DFT results

At the DFT (PBEsol) level, tetragonal Mg3BN3 (magnesium boron nitride) [#123] (+1.6% biaxial strain in the (001) plane) shows an elastic strain energy of 4.427 meV atom⁻¹ and a ⟨σ∥⟩ (tension positive) of 4.090 GPa.
At the DFT (PBEsol) level, tetragonal LiRb2OCl [#123] shows a zero-frequency electronic refractive index (directional average) of 1.711 and a birefringence Δn (ne − no) of -0.080.
At the hybrid DFT (HSE06) level, orthorhombic NiB (nickel monoboride) [#63] (+4.5% shear strain between [010] and [100]) shows an electronic density of states near the Fermi level (within about 0.2 eV) of 0.192 states/eV per atom, an average Fermi velocity of 6.703 10⁵ m/s, an elastic strain energy of 7.239 meV atom⁻¹ and a shear stress component of 6.543 GPa.
At the Stillinger-Weber (force field) level, HgZn5S3Se3 [P3m1] shows an elastic stiffness coefficient c44 of 30.57 GPa, a Poisson's ratio (Hill) of 0.321, a vL (polycrystal) of 4.678 km/s, a vt (polycrystal) of 2.404 km/s and a ΘD (elastic) of 285.0 K.
According to RPA@r2SCAN, hexagonal CuLaTe [#187] has a formation energy from the elements of -0.88 eV/atom.
At the hybrid DFT (HSE06) level, rhombohedral ordered In0.8Ga0.2P0.4Sb0.6 [#160] (+0.8% biaxial strain in the (0001) plane) shows an elastic strain energy of 1.340 meV atom⁻¹ and a ⟨σ∥⟩ (tension positive) of 0.885 GPa.
According to MACE-MPA-0 (machine-learned potential), tetragonal RuMoVTa [#99] (remark: without LO-TO splitting) has a highest phonon wavenumber at q = 0 (without LO–TO splitting) of 286 1/cm.
At the SOGGA level, monoclinic LaAcK2O4 [#10] shows a formation energy from the elements of -2.60 eV/atom.